According to TM, the (001) surface of Zr4CuSe4S4 [F-43m] (15.6 Å film) has a DOS within ~0.2 eV of EF of 0.257 states/eV per atom.